{"formula": "CaNb2O6 (calcium metaniobate)", "sg": "C2/m", "xc": "r²SCAN+rVV10", "ρ_calc [g cm⁻³]": 4.36, "decomposition energy (negative if stable) [meV/atom]": 28, "cohesion energy [eV atom⁻¹]": 6.79, "experiment": "CaNb2O6 (Pbcn): density = 4.72 g/cm³"}
{"formula": "AcScO3", "sg": "R-3c", "xc": "r²SCAN with independent particles and HSE06's gap", "Abbe's number": 44.2}
{"formula": "CoB (cobalt monoboride)", "sg": "Pnma", "xc": "r2SCAN", "ρ_calc [g cm⁻³]": 7.67, "decomposition energy (negative if stable) [meV/atom]": -128, "cohesion energy [eV atom⁻¹]": 5.75, "electronic density of states at the Fermi level N(E_F) [per eV per atom]": 0.11, "experiment": "density = 7.25 g/cm³ (single crystal, 291 K, specific gravity)"}
{"formula": "In2PtPdBa", "sg": "I4mm", "xc": "LDA", "V/N [Å^3/atom]": 22.9}
{"formula": "SnTh3C", "sg": "Pm-3m", "xc": "r2SCAN", "V/N [Å^3/atom]": 26.1}
{"formula": "Te2SeO7", "sg": "Pmn21", "xc": "HSE06", "calculated bandgap energy [eV]": 4.55}
{"formula": "ZnCaP2", "sg": "P4/mmm", "xc": "r²SCAN, from the optical spectrum", "free-carrier plasma energy [eV]": 4.63}
{"formula": "TiAlKO4", "sg": "Pnn2", "xc": "PBEsol", "ρ_calc [g cm⁻³]": 2.64}
{"formula": "RhLu", "sg": "Pm-3m", "xc": "r2SCAN", "electron-phonon resistivity at 300 K [μΩ·cm]": 3.5}
{"formula": "Be2BaN2", "sg": "I4/mcm", "case": "temperature: 300", "xc": "PBEsol", "proportion of heat-carrying phonon scattering caused by 4-phonon interactions at room temperature (Peierls-Boltzmann equation, DFT-PBEsol) [%]": 9, "Λ_50 (PBEsol phonon BTE, 300 K) [nm]": 14.6}
{"formula": "GaPd4NiAs", "sg": "P4/mmm", "xc": "r2SCAN", "magnetization M [μB per atom]": 0.00}
{"formula": "BiTl2Pd3", "sg": "P6/mmm", "xc": "r2SCAN", "magnetization M [μB per atom]": 0.00}